Computed values

[r²SCAN+U] Ni2InO4 (Fd-3m): interband imaginary permittivity ε″ at 3 eV = 0.52, interband imaginary permittivity ε″ at 5 eV = 3.7
[r²SCAN+rVV10] CsRb2GaAs2 (Ibam): atomic volume = 35 Å³ per atom